First-principles data

Task: estimate the revPBE+D3(BJ) result for BeSe (space group P42/mnm).
Answer: calculated bandgap 2.79 eV
Experiment gives BeSe (F-43m) a band gap of 4.2 eV.